HSE gives Pb3 S1 Se2 Sn1 Te1 in C2/m (remark: doubtful: it includes the strain energy of another functional's geometry) an enthalpy of mixing ΔH_mix from the R-3m end members Pb3SnS2Se2 and Pb3SnTe2Se2 of 24.28 meV per atom.
DFT-LDA gives ordered Pb3SnTe1.5S0.5Se2 in Cm (remark: doubtful: it includes the strain energy of another functional's geometry) an enthalpy of mixing ΔH_mix from the R-3m end members Pb3SnS2Se2 and Pb3SnTe2Se2 of 15.55 meV per atom.